{"compound": "beta-Ti3Au", "system": "neutral hydrogen interstitial defect (H_i), supercell of 32 atoms", "method": "PBEsol", "density of states within about 0.4 eV of the Fermi energy [states/eV per atom]": 1.008}
{"compound": "TaPtS3Se", "space_group": "P3m1, no. 156", "system": "sulfur-site arsenic (As_S) (site 2 of 3), 1 of 12 replaced", "method": "PW91", "density of states within about 0.4 eV of the Fermi energy [states/eV per atom]": 0.380}
{"compound": "ScHf2C3", "space_group": "P-3m1, no. 164", "system": "neutral scandium-site vacancy (V_Sc), supercell of 24 atoms", "method": "PBEsol", "density of states within about 0.4 eV of the Fermi energy [states/eV per atom]": 0.403}
{"compound": "SnPtSe4", "space_group": "P-3m1, no. 164", "method": "rSCAN", "density of states within about 0.4 eV of the Fermi energy [states/eV per atom]": 0.162}